DFT results

## Ag3PO4 (I-42m)
r²SCAN results
remark: has imaginary modes
electronic permittivity: 3.99
refractive index: 2.00
birefringence: 0.006
reflectance below the gap: 0.111
electronic polarisability: 13.6 Å³ per formula unit
highest polar longitudinal frequency: 1031 cm-1
experimental value: Ag3PO4 (cubic H2_1, P-43n): refractive index 1.975 (at 589 nm)

## La2MgO2Se2 (P-4m2)
r²SCAN results
electronic permittivity: 5.19
ionic permittivity: 10.8
refractive index: 2.28
birefringence: 0.078
reflectance below the gap: 0.152
electronic polarisability: 21.3 Å³ per formula unit

## Ti3SnO8 (Immm, No. 71)
r²SCAN results
remark: has imaginary modes
electronic permittivity: 6.09
refractive index: 2.47
birefringence: 0.255
reflectance below the gap: 0.179
electronic polarisability: 19.5 Å³ per formula unit
highest polar longitudinal frequency: 798 cm-1

## Pb2HgO2Cl2 (C2/m)
r2SCAN and r2SCAN+rVV10 results
electronic permittivity: 4.96
ionic permittivity: 23.0
refractive index: 2.23
birefringence: 0.069
reflectance below the gap: 0.144
electronic polarisability: 20.4 Å³ per formula unit

## Ca2YW2O8(AsO4) (I41/a, No. 88)
r²SCAN results
electronic permittivity: 3.71
ionic permittivity: 9.66
refractive index: 1.93
birefringence: 0.025
reflectance below the gap: 0.100
electronic polarisability: 25.5 Å³ per formula unit
experimental value: refractive index 1.92 (paraniite-(Y), single crystal, at 589 nm, along c)

## hexagonal diamond Si
r²SCAN results
electronic permittivity: 11.7
ionic permittivity: 0.00
refractive index: 3.42
birefringence: 0.134
reflectance below the gap: 0.300
electronic polarisability: 3.76 Å³ per formula unit
experimental value: Si (Fd-3m): refractive index 3.49 (median index); Si (cubic, Fd-3m): electronic permittivity 11.7

## YAgCr2O8 (I-4, No. 82)
r²SCAN results
electronic permittivity: 5.70
ionic permittivity: 8.83
refractive index: 2.39
birefringence: 0.095
reflectance below the gap: 0.168
electronic polarisability: 21.0 Å³ per formula unit

## rhombohedral CoZrF6
HSE results
electronic permittivity: 2.15
refractive index: 1.47
birefringence: 0.005
reflectance below the gap: 0.036
electronic polarisability: 8.01 Å³ per formula unit